Computed values

Within WC, the (001) surface plane of orthorhombic NiS2 (No. 62) (11.1 Å film) (remark: doubtful: it includes the strain energy of another functional's geometry) is found to have a surface energy per unit area of 0.68 J m-2.
The (100) surface plane of orthorhombic FeCoPt (No. 44) (3.9 Å film) was studied in GGA-PBEsol, where its surface energy per unit area equals 2.47 J m-2.
The (11-20) surface plane of wurtzite InSb (4.6 Å film) was studied in DFT-LDA, where its surface energy per unit area equals 0.45 J m-2.
The (110) surface of ScAg2 (I4/mmm) (10.1 Å film) was studied in PET-OMAD-S (machine-learned potential), where its surface energy per unit area equals 1.20 J m-2.